With MACE-MPA-0+D3(BJ) (machine-learned potential), we obtain for Bi2Sr4O (space group I4/mmm) a volume of 30.8 A^3/atom.

With PBE0, we obtain for ZnNaAs (space group P4/nmm) a calculated largest energy gap near the Fermi level of 1.943 eV and a calculated E_LUMO − E_HOMO of 1.943 eV.

With PBE+D3(BJ), we obtain for a freestanding sheet of SnTaSe4 (space group P2/m) (3-layer-thick film) an electron work function of 5.29 eV.

With DFT (PBE), we obtain for the (110) surface of HfTiO4 (space group I41md) (9.4 Å film) a conduction band minimum below the vacuum level of 4.63 eV.

With rSCAN, we obtain for Sn3Se2Te (space group Immm) a calculated E_LUMO − E_HOMO of 0.040 eV.

Calculations on a neutral Mo vacancy in HfMoN2 (space group P-6m2) (36-atom cell) with r2SCAN+SOC yield a density of electronic states g(E) within roughly 0.4 eV on either side of the Fermi level of 0.459 states/eV per atom.

With DFT (PBEsol), we obtain for AgCs2SbCl6 double perovskite a static dielectric constant ε0 of 13.1.

Calculations on BiAg2O3 (space group Pc) with MACE-MPA-0 (machine-learned potential) yield a formation enthalpy of -0.71 eV per atom.